According to r²SCAN+SOC, Cd5STe3Se (Pm) (remark: doubtful: it includes the strain energy of another functional's geometry) has an energy of mixing from Cd5STe4 and Cd5SSe4 in the Cm structure of 7.592 meV/atom.

At the HSE06 level, Cd₅STeSe₃ (Pm, monoclinic) (remark: doubtful: it includes the strain energy of another functional's geometry) shows an energy of mixing from Cd5STe4 and Cd5SSe4 in the Cm structure of 6.729 meV/atom.